Computed values

HSE06 run on V_O filled by one H in amorphous InGaZnO4 (cooling rate = 270 K/ps), EF at the CBM, chemical potentials referenced to ½O2 and ½H2 (remark: a learned potential made the glass; not checked against measurements; some of its traps are shallow in r2SCAN, and may ionise in a larger cell) finished: SD of E_form over sites (charge state -1) = 0.63 eV